First-principles data

Compound  Space group  System  Method  E_vac − E_F [eV]
hexagonal MgSc₂B₆ (10-10) surface  P6/mmm, no. 191  18.6 Å thick film  WC  3.47